compound & space group & theory & result \\
\hline
Sr3Pd3Si & C2/m & r²SCAN & plasma energy 2.25 eV; Fermi-surface rms average of v$_{F}$ 3.57 ×10⁵ m/s; interconnect figure of merit ρλ 37.6 ×10⁻¹⁶ Ω m²; plasma frequency along the direction where it is lowest 1.74 eV; maximum plasma energy ħω_p 2.54 eV; ρλ product along the best axis 29.7 ×10⁻¹⁶ Ω m² \\
C$_{18}$H$_{18}$Eu$_{2}$N$_{2}$O$_{22}$ & P$\bar{1}$ & r2SCAN+rVV10 & effective mass of electrons in the layer plane 18 m0; electron DOS effective mass 8.8 m0; 300 K effective density of conduction-band states N$_{C}$ 6.5e+20 cm⁻³; energy separation to the next conduction band of the same spin 0.00 eV; energy separation to the opposite-spin conduction band minimum 2.51 eV; hole effective mass 9.0 m0 \\